| formula | symmetry | case | functional | remark | result |
|---|---|---|---|---|---|
| Ca4AsNSe | I4mm | electrons | HSE06 + SOC | - | Seebeck coefficient at 900 K and a carrier concentration of 1e+18 cm⁻³ -539 μV/K; Seebeck coefficient at 900 K and a carrier concentration of 1e+19 cm⁻³ -343 μV/K; Seebeck coefficient at 900 K and a carrier concentration of 1e+20 cm⁻³ -165 μV/K |
| Ni2In-type barium hydride | - | electron transport | HSE06 + SOC | - | Seebeck coefficient at 900 K and a carrier concentration of 1e+18 cm⁻³ -648 μV/K; Seebeck coefficient at 900 K and a carrier concentration of 1e+19 cm⁻³ -450 μV/K; Seebeck coefficient at 900 K and a carrier concentration of 1e+20 cm⁻³ -257 μV/K; Seebeck coefficient at 900 K and a carrier concentration of 1e+21 cm⁻³ -97 μV/K |
| Sr$_{2}$(SeO$_{4}$)F$_{2}$ | C2/c | mobile holes (h⁺) | HSE06 + SOC | - | Seebeck coefficient at 900 K and a carrier concentration of 1e+18 cm⁻³ 758 μV/K; Seebeck coefficient at 900 K and a carrier concentration of 1e+19 cm⁻³ 559 μV/K; Seebeck coefficient at 900 K and a carrier concentration of 1e+20 cm⁻³ 361 μV/K; Seebeck coefficient at 900 K and a carrier concentration of 1e+21 cm⁻³ 163 μV/K |
| PbP7 | P21/c | electrons | r²SCAN + SOC | The undoped crystal's own electrons and holes change the coefficient by 10 μV/K or more up to 10¹⁹ per cm³ at 900 K, and the second set's often at heavier doping and lower temperature too. Those values hang on the gap, and on giving electrons and holes the same relaxation time. r2SCAN usually makes a gap too narrow. HSE06 gives these bands a gap of 1.21 eV | Seebeck coefficient at 900 K and a carrier concentration of 1e+18 cm⁻³ -104 μV/K; Seebeck coefficient at 900 K and a carrier concentration of 1e+19 cm⁻³ -487 μV/K; Seebeck coefficient at 900 K and a carrier concentration of 1e+20 cm⁻³ -309 μV/K; Seebeck coefficient at 900 K and a carrier concentration of 1e+21 cm⁻³ -129 μV/K |
| SrYAgTe$_{2}$Se | Cmcm | electron transport | HSE06 + SOC | - | Seebeck coefficient at 900 K and a carrier concentration of 1e+18 cm⁻³ -579 μV/K; Seebeck coefficient at 900 K and a carrier concentration of 1e+19 cm⁻³ -383 μV/K; Seebeck coefficient at 900 K and a carrier concentration of 1e+20 cm⁻³ -198 μV/K; Seebeck coefficient at 900 K and a carrier concentration of 1e+21 cm⁻³ -67 μV/K |
| wurtzite indium(III) phosphide | P6$_{3}$mc | mobile holes (h⁺) | r²SCAN + SOC | - | Seebeck coefficient at 900 K and a carrier concentration of 1e+18 cm⁻³ 665 μV/K; Seebeck coefficient at 900 K and a carrier concentration of 1e+19 cm⁻³ 470 μV/K; Seebeck coefficient at 900 K and a carrier concentration of 1e+20 cm⁻³ 278 μV/K; Seebeck coefficient at 900 K and a carrier concentration of 1e+21 cm⁻³ 118 μV/K |
| YAlTeO$_{6}$ | P$\bar{3}$1c | electron transport | r²SCAN + SOC | - | Seebeck coefficient at 900 K and a carrier concentration of 1e+18 cm⁻³ -641 μV/K; Seebeck coefficient at 900 K and a carrier concentration of 1e+19 cm⁻³ -444 μV/K; Seebeck coefficient at 900 K and a carrier concentration of 1e+20 cm⁻³ -263 μV/K; Seebeck coefficient at 900 K and a carrier concentration of 1e+21 cm⁻³ -131 μV/K |
| ordered CdSe$_{0.5}$S$_{0.5}$ | P3m1 | electron transport | r²SCAN + SOC | - | Seebeck coefficient at 900 K and a carrier concentration of 1e+18 cm⁻³ -386 μV/K; Seebeck coefficient at 900 K and a carrier concentration of 1e+19 cm⁻³ -200 μV/K; Seebeck coefficient at 900 K and a carrier concentration of 1e+20 cm⁻³ -71 μV/K |
| Cu2AlBSe4 | I-4 | holes | HSE06 + SOC | - | Seebeck coefficient at 900 K and a carrier concentration of 1e+18 cm⁻³ 711 μV/K; Seebeck coefficient at 900 K and a carrier concentration of 1e+19 cm⁻³ 514 μV/K; Seebeck coefficient at 900 K and a carrier concentration of 1e+20 cm⁻³ 323 μV/K; Seebeck coefficient at 900 K and a carrier concentration of 1e+21 cm⁻³ 161 μV/K |
| NaGe$_{3}$P$_{3}$ | Pmc2$_{1}$ | electron transport | r²SCAN + SOC | - | Seebeck coefficient at 900 K and a carrier concentration of 1e+18 cm⁻³ -576 μV/K; Seebeck coefficient at 900 K and a carrier concentration of 1e+19 cm⁻³ -383 μV/K; Seebeck coefficient at 900 K and a carrier concentration of 1e+20 cm⁻³ -223 μV/K; Seebeck coefficient at 900 K and a carrier concentration of 1e+21 cm⁻³ -140 μV/K |
| In3HfF7 | Cm | holes | r²SCAN + SOC | - | Seebeck coefficient at 900 K and a carrier concentration of 1e+18 cm⁻³ 743 μV/K; Seebeck coefficient at 900 K and a carrier concentration of 1e+19 cm⁻³ 545 μV/K; Seebeck coefficient at 900 K and a carrier concentration of 1e+20 cm⁻³ 346 μV/K; Seebeck coefficient at 900 K and a carrier concentration of 1e+21 cm⁻³ 148 μV/K |
| KYHP$_{3}$O$_{10}$ | P$\bar{1}$ | electron transport | HSE06 + SOC | - | Seebeck coefficient at 900 K and a carrier concentration of 1e+18 cm⁻³ -556 μV/K; Seebeck coefficient at 900 K and a carrier concentration of 1e+19 cm⁻³ -359 μV/K; Seebeck coefficient at 900 K and a carrier concentration of 1e+20 cm⁻³ -174 μV/K |
| LiAsF$_{6}$·3H$_{2}$O | P6$_{3}$mc | electron transport | HSE06 + SOC | - | Seebeck coefficient at 900 K and a carrier concentration of 1e+18 cm⁻³ -624 μV/K; Seebeck coefficient at 900 K and a carrier concentration of 1e+19 cm⁻³ -426 μV/K; Seebeck coefficient at 900 K and a carrier concentration of 1e+20 cm⁻³ -234 μV/K; Seebeck coefficient at 900 K and a carrier concentration of 1e+21 cm⁻³ -69 μV/K |
| ordered MgSe$_{0.5}$S$_{0.5}$ | I$\bar{4}$2d | electron transport | HSE06 + SOC | - | Seebeck coefficient at 900 K and a carrier concentration of 1e+18 cm⁻³ -456 μV/K; Seebeck coefficient at 900 K and a carrier concentration of 1e+19 cm⁻³ -263 μV/K; Seebeck coefficient at 900 K and a carrier concentration of 1e+20 cm⁻³ -115 μV/K |
| AuSnAs | C2 | electron transport | r²SCAN + SOC | The undoped crystal's own electrons and holes change the coefficient by 10 μV/K or more up to 10¹⁹ per cm³ at 300 K, up to 10²⁰ at 600 K and up to 10²⁰ at 900 K, and the second set's often at heavier doping and lower temperature too. Those values hang on the gap, and on giving electrons and holes the same relaxation time. r2SCAN usually makes a gap too narrow. HSE06 gives these bands a gap of 0.14 eV | Seebeck coefficient at 900 K and a carrier concentration of 1e+18 cm⁻³ -34 μV/K; Seebeck coefficient at 900 K and a carrier concentration of 1e+19 cm⁻³ -49 μV/K; Seebeck coefficient at 900 K and a carrier concentration of 1e+20 cm⁻³ -151 μV/K; Seebeck coefficient at 900 K and a carrier concentration of 1e+21 cm⁻³ -107 μV/K |
| AgMgInSe3 | Cm | electrons | r²SCAN + SOC | The undoped crystal's own electrons and holes change the coefficient by 10 μV/K or more up to 10¹⁸ per cm³ at 900 K, and the second set's often at heavier doping and lower temperature too. Those values hang on the gap, and on giving electrons and holes the same relaxation time. r2SCAN usually makes a gap too narrow. HSE06 gives these bands a gap of 1.21 eV | Seebeck coefficient at 900 K and a carrier concentration of 1e+18 cm⁻³ -322 μV/K; Seebeck coefficient at 900 K and a carrier concentration of 1e+19 cm⁻³ -209 μV/K; Seebeck coefficient at 900 K and a carrier concentration of 1e+20 cm⁻³ -80 μV/K |